First-principles data

VASP (PBE) run on NV⁻ in 3C-SiC with back Sn at (−0.5, −0.5, −0.5)% strain finished: axial zero-field splitting (ZFS) constant D = 1565 MHz, ZFS parameter E = 39.7 MHz
VASP (PBE) run on NV⁻ center in 3C-SiC with Ge at the cap site and Sn at the back site under (−2, 0, 0)% strain finished: axial zero-field splitting (ZFS) constant D = 1539 MHz, ZFS parameter E = 122 MHz, isotropic ¹³C HFCC at C1 = 70.2 MHz, b(¹³C) at C1 = 21.5 MHz